Computed values

Formula & Symmetry & System & Method & ΔH$_{f}$ [eV/atom] & experiment \\
\hline
alpha-BiF$_{3}$ & - & - & DFT-r2SCAN & -2.39 & formation enthalpy -910.4 kJ/mol (cubic, 298 K) \\
Mg$_{2}$TeSe & No. 166 & - & DFT-r2SCAN & -1.19 & - \\
BaNi$_{2}$GeP & No. 63 & spin polarisation off & r2SCAN+rVV10 & -0.71 & - \\
NaB$_{2}$AsO$_{6}$ & No. 88 & - & DFT-r2SCAN & -2.07 & - \\
V(OH)F & No. 31 & - & DFT-r2SCAN & -2.11 & - \\
YWO$_{3}$N & No. 9 & - & r2SCAN+rVV10 & -2.60 & - \\
AgInTe$_{2}$ & No. 28 & - & r2SCAN+rVV10 & -0.29 & AgInTe2 (I-42d): formation enthalpy -123 kJ/mol \\
Co$_{7}$Mn$_{2}$Se$_{8}$ & No. 160 & - & DFT-r2SCAN & -0.33 & - \\
rokühnite (FeCl$_{2}$·2H$_{2}$O) & - & - & r2SCAN+rVV10 & -1.12 & formation enthalpy -955 kJ/mol for FeCl2(H2O)2 (298 K) \\
Hf$_{3}$TiO$_{8}$ & No. 1 & - & r2SCANh & -3.69 & - \\
CsKZrF$_{6}$ & No. 216 & - & DFT-r2SCAN & -3.66 & - \\
Na2CdI4 & I-42m & - & HSEsol & -1.05 & - \\
TmNiBe$_{2}$ & No. 166 & - & DFT-PBE & -0.25 & - \\
RbCoF$_{4}$ & No. 123 & - & r2SCAN+U & -2.51 & - \\
LiAlSi$_{2}$O$_{6}$ & No. 1 & - & DFT-PBE & -2.77 & LiAlSi2O6 (α-spodumene, C2/c): formation enthalpy -3055 kJ/mol \\
Ta2Si & I4/mcm & - & DFT-PBE & -0.56 & formation enthalpy -30 kcal/mol (298 K) \\
K$_{3}$NiF$_{6}$ & No. 12 & - & r2SCAN+U & -2.64 & - \\
KDyO2 & R-3m & - & DFT-HSE06 & -2.83 & - \\
haydeeite (Cu$_{3}$Mg(OH)$_{6}$Cl$_{2}$) & - & - & r2SCAN+rVV10 & -1.23 & - \\
K$_{17}$Pb$_{2}$ & No. 12 & - & DFT-r2SCAN & -0.06 & - \\
lutetium metaphosphate & Cc & - & DFT-r2SCAN & -2.71 & - \\
CdZnTe$_{2}$ & No. 122 & - & DFT-r2SCAN & -0.56 & - \\
Cu2O2Cl & P21/m & - & DFT-r2SCAN & -0.62 & - \\
MgZrNiZn & No. 216 & - & r2SCAN+rVV10 & -0.28 & - \\
Li3Co2Fe2O8 & C2/m & - & r2SCAN+U & -1.59 & - \\
K$_{3}$MnS$_{4}$ & No. 174 & - & r2SCAN+rVV10 & -1.08 & - \\
Rh$_{2}$Si & No. 62 & - & DFT-PBE & -0.72 & - \\
BaCu2Se2 & I4/mmm & - & DFT-PBE & -0.86 & - \\
CsB$_{2}$F$_{7}$ & No. 18 & - & DFT-PBE & -2.95 & - \\
BiOBr & R-3m & no spin & DFT-PBE & -1.03 & BiOBr (P4/nmm): formation enthalpy -297 kJ/mol \\
K$_{3}$FeF$_{6}$ & No. 225 & - & r2SCAN+U & -2.91 & - \\
BaNiS$_{2}$ & No. 63 & - & DFT-r2SCAN & -1.40 & - \\